DFT results

Crystal; Functional; Remark; Result
amorphous AlHfON (22.7 at.% Al, 18.6 at.% Hf, 34.1 at.% O and 24.7 at.% N); r2SCAN+rVV10; a learned potential made the glass; "specific heat capacity in the harmonic approximation at 500 K 0.444 J/(g K); specific heat capacity in the harmonic approximation at 600 K 0.464 J/(g K)"
amorphous titanium niobium lanthanum oxide (Ti0.53Nb0.37La0.1O2.135); r2SCAN+rVV10; a learned potential made the glass; "specific heat capacity in the harmonic approximation at 500 K 0.640 J/(g K); specific heat capacity in the harmonic approximation at 600 K 0.663 J/(g K)"
amorphous niobium barium silicon oxide (Nb0.53Ba0.27Si0.2O1.995); r2SCAN+rVV10; a learned potential made the glass; "specific heat capacity in the harmonic approximation at 100 K 0.205 J/(g K); specific heat capacity in the harmonic approximation at 150 K 0.290 J/(g K); specific heat capacity in the harmonic approximation at 200 K 0.354 J/(g K); specific heat capacity in the harmonic approximation at 250 K 0.404 J/(g K); specific heat capacity in the harmonic approximation at room temperature 0.442 J/(g K); specific heat capacity in the harmonic approximation at 400 K 0.494 J/(g K)"
amorphous Ge58Si42 oxide; r2SCAN+rVV10; a learned potential made the glass; "specific heat capacity in the harmonic approximation at 500 K 0.716 J/(g K); specific heat capacity in the harmonic approximation at 600 K 0.755 J/(g K)"
amorphous Al-La-O (cation ratio Al:La = 60:40); r2SCAN+rVV10; a learned potential made the glass; "specific heat capacity in the harmonic approximation at 100 K 0.191 J/(g K); specific heat capacity in the harmonic approximation at 150 K 0.288 J/(g K); specific heat capacity in the harmonic approximation at 200 K 0.365 J/(g K); specific heat capacity in the harmonic approximation at 250 K 0.425 J/(g K); specific heat capacity in the harmonic approximation at room temperature 0.471 J/(g K); specific heat capacity in the harmonic approximation at 400 K 0.532 J/(g K)"
amorphous Si-C-O (23 at.% C and 6 at.% O, balance Si, 2.424 g/cm3); r2SCAN+rVV10; a learned potential made the glass; "specific heat capacity in the harmonic approximation at 500 K 0.911 J/(g K); specific heat capacity in the harmonic approximation at 600 K 0.950 J/(g K)"
amorphous Se-As-Ge (17 at.% As and 10 at.% Ge, balance Se); r2SCAN+rVV10; a learned potential made the glass; "specific heat capacity in the harmonic approximation at 100 K 0.223 J/(g K); specific heat capacity in the harmonic approximation at 150 K 0.265 J/(g K); specific heat capacity in the harmonic approximation at 200 K 0.286 J/(g K); specific heat capacity in the harmonic approximation at 250 K 0.298 J/(g K); specific heat capacity in the harmonic approximation at room temperature 0.305 J/(g K); specific heat capacity in the harmonic approximation at 400 K 0.312 J/(g K)"
amorphous Ga61In15Zn13Si11 oxide; r2SCAN+rVV10; a learned potential made the glass; "specific heat capacity in the harmonic approximation at 100 K 0.205 J/(g K); specific heat capacity in the harmonic approximation at 150 K 0.301 J/(g K); specific heat capacity in the harmonic approximation at 200 K 0.376 J/(g K); specific heat capacity in the harmonic approximation at 250 K 0.434 J/(g K); specific heat capacity in the harmonic approximation at room temperature 0.478 J/(g K); specific heat capacity in the harmonic approximation at 400 K 0.537 J/(g K)"